Simulation summary

When orthorhombic Ti4MoGeSi2 (Imm2, orthorhombic) (+2.4% biaxial strain in the (001) plane, other dimensions held) is calculated with DFT-LDA, the electronic density of states near the Fermi level (within about 0.2 eV) is 0.659 states/eV per atom.
We ran r2SCAN meta-GGA on Ti2MoCoIr2Si3 (Amm2) and found that its electronic density of states near the Fermi level (within about 0.2 eV) is 0.631 states/eV per atom.
When rhombohedral intermetallic Ta3Ru4Zn (R-3m, rhombohedral) (on the lattice of V3Ru4Zn) is calculated with optB86b-vdW, the electronic density of states near the Fermi level (within about 0.2 eV) is 0.316 states/eV per atom.
When orthorhombic intermetallic MoPd4Ag (Pmmm, orthorhombic) (-1.2% biaxial strain in the (010) plane) is calculated with r2SCAN meta-GGA, the electronic density of states near the Fermi level (within about 0.2 eV) is 0.567 states/eV per atom, the E(ε) − E(0) is 3.277 meV per atom and the mean in-plane stress (negative in compression) is -2.916 GPa.
We ran DFT (PBEsol) on rhombohedral intermetallic CoPd5 (R32, rhombohedral) and found that its electronic density of states near the Fermi level (within about 0.2 eV) is 1.319 states/eV per atom, its DOS spin polarization near E_F is -67.48 % and its maximum spin magnetic moment on a single atom is 2.258 Bohr magnetons.
We ran DFT (PBEsol) on cubic intermetallic ScHfIrCo (F-43m, cubic) (-1% biaxial strain in the (110) plane) and found that its electronic density of states near the Fermi level (within about 0.2 eV) is 0.640 states/eV per atom, its average Fermi velocity is 3.693 10⁵ m/s, its DOS spin polarization near E_F is 0.54 %, its maximum spin magnetic moment on a single atom is 0.829 Bohr magnetons, its magnetocrystalline anisotropy energy E_MCA (positive favors an easy axis) is -0.013 meV per atom and its magnetocrystalline anisotropy energy density (positive for an easy axis) is -0.132 MJ/m³.
When monoclinic intermetallic Na6CdSn2 (C2/m, monoclinic) (-3% biaxial strain in the (100) plane, other dimensions held) is calculated with r2SCAN meta-GGA, the electronic density of states near the Fermi level (within about 0.2 eV) is 0.105 states/eV per atom, the E(ε) − E(0) is 8.652 meV per atom and the mean in-plane stress (negative in compression) is -1.502 GPa.
When monoclinic Ag2HgSiSe3Te (Cm, monoclinic) (+1.5% biaxial strain in the (010) plane) is calculated with DFT (PBEsol), the electronic density of states near the Fermi level (within about 0.2 eV) is 0.065 states/eV per atom, the E(ε) − E(0) is 2.715 meV per atom and the mean in-plane stress (negative in compression) is 1.122 GPa.
We ran DFT (PBEsol) on WC-type niobium mononitride (+1.5% shear strain between [1-100] and [0001]) and found that its electronic density of states near the Fermi level (within about 0.2 eV) is 0.126 states/eV per atom, its E(ε) − E(0) is 1.754 meV per atom and its shear stress τ is 3.516 GPa.
When trigonal Ta2WSiC4 (P3m1, trigonal) (+0.75% biaxial strain in the (0001) plane) is calculated with DFT (PBEsol), the electronic density of states near the Fermi level (within about 0.2 eV) is 0.492 states/eV per atom, the E(ε) − E(0) is 1.130 meV per atom and the mean in-plane stress (negative in compression) is 2.251 GPa.
When Heusler MnCo2Si (Fm-3m, cubic) (-1.6% biaxial strain in the (001) plane) is calculated with SCAN, the electronic density of states near the Fermi level (within about 0.2 eV) is 0.275 states/eV per atom, the average Fermi velocity is 5.672 10⁵ m/s, the DOS spin polarization near E_F is 99.80 % and the maximum spin magnetic moment on a single atom is 3.097 Bohr magnetons. Measurements on unstrained MnCo2Si (L21, Fm-3m) find an ordered moment of 3.6 μB (for Mn).
When L12 CoPt3 is calculated with r2SCAN meta-GGA (remark: doubtful: the run may have ended in a false, metastable or unconverged electronic or spin state), the electronic density of states near the Fermi level (within about 0.2 eV) is 1.350 states/eV per atom, the average Fermi velocity is 3.214 10⁵ m/s, the DOS spin polarization near E_F is -54.50 % and the maximum spin magnetic moment on a single atom is 2.252 Bohr magnetons. Measurements on it find an ordered moment of 1.64 μB (Cu3Au type, for Co, atomically ordered).